Formula  Space group  Theory  Result
LiMgPS4  I-4  r2SCAN  energy separation between the two highest valence bands 0.22 eV
C7H16N2O4  No. 4  r2SCAN+rVV10  mean atoms-in-molecules (AIM) charge on C 0.59 e; mean atoms-in-molecules (AIM) charge on H 0.21 e; mean atoms-in-molecules (AIM) charge on O -1.28 e; mean atoms-in-molecules (AIM) charge on N -1.19 e
AlBa2Co2F11  No. 145  r2SCAN+U  number of electrons in occupied 5p states per Ba atom 6.0; mean energy of the filled barium 5p states measured from the valence band edge -10.56 eV; number of electrons in occupied 3d states per Co atom 7.1; mean energy of the filled cobalt 3d states measured from the valence band edge -2.29 eV; number of electrons in occupied 3p states per Al atom 0.5; mean energy of the filled aluminum 3p states measured from the valence band edge -5.39 eV
AlCaPd  No. 74  r2SCAN  intensity reflection coefficient at 450 nm 53 %; intensity reflection coefficient at 550 nm 66 %; intensity reflection coefficient at 633 nm 66 %; intensity reflection coefficient at 650 nm 67 %